Within r²SCAN, alpha-BaZn2As2 [Pnma] is found to have an avg. on-site spring constant k of Ba of 62 N/m, an avg. on-site spring constant k of Zn of 79 N/m and an avg. on-site spring constant k of As of 115 N/m.